When the (021) surface of B4C (Cm) is calculated with r²SCAN (remark: may be polar), the surface energy γ is 3.4 J/m².
We ran r²SCAN+rVV10 on an orthorhombic zinc tin nitride(120) slab (Pna2<sub>1</sub>) and found that its surface energy γ is 1.8 J/m².
When a monoclinic intermetallic La<sub>2</sub>CuAu<sub>2</sub>(11-3) slab (C2/m) is calculated with r²SCAN, the surface energy γ is 0.9 J/m².
We ran r²SCAN on a cubic cobalt zinc nitride Co<sub>3</sub>ZnN(211) slab (Pm-3m) and found that its surface energy γ is 2.0 J/m².